Task: estimate the HSE06 hybrid DFT result for the (100) surface of K3BS3 (P21/c) (ending in K over S, from the bulk band edges).
Answer: electron affinity (EA) 0.61 eV

Task: estimate the HSE06 hybrid DFT result for the (1 0 3) surface of tetragonal Sr3Sc2O6 (I4/mmm) (outermost layer Sr, subsurface 2 O, from the bulk band edges).
Answer: electron affinity (EA) 0.06 eV

Task: estimate the r2SCAN meta-GGA result for the (110) surface of Bi2Pt2O7 (Fd-3m) (ending in BiPtO3 over 2 O, from the bulk band edges).
Answer: electron affinity (EA) 4.16 eV

Task: estimate the HSE06 hybrid DFT result for the (11-20) surface of Ba5(PO4)3F (P63/m) (ending in half a plane of Ba4F2 over O, from the bulk band edges).
Answer: electron affinity (EA) -0.73 eV

Q: What does r²SCAN+rVV10 give for the (1 0 0) surface of cubic Sr8N4S (F-43m) (outermost layer 2 Sr, subsurface 2 N, from the bulk band edges)?
A: The electron affinity (EA) is 1.94 eV.

Q: What does HSE06 hybrid DFT give for the (1 0 -2) surface of alpha-calcium pentafluoroaluminate (outermost layer F, subsurface CaAlF3, from the bulk band edges)?
A: The electron affinity (EA) is 0.06 eV.

Task: estimate the r2SCAN meta-GGA result for the (1 0 1) surface of calcium-ferrite-type CaGa2O4 (Pnma) (outermost layer O (out of GaO), subsurface O, Ga (out of GaO) and Ca, from the bulk band edges).
Answer: electron affinity (EA) 3.59 eV

Task: estimate the r2SCAN meta-GGA result for the (0 1 0) surface of triclinic Rb2Li2GeO4 (P-1) (outermost layer Li, subsurface Rb, O and O, from the bulk band edges).
Answer: electron affinity (EA) -1.26 eV